Computed values

vdW-DF2 predicts that SnGaNiSiO6 (space group R3, no. 146) (remark: doubtful) has a heat of formation of -1.70 eV atom⁻¹.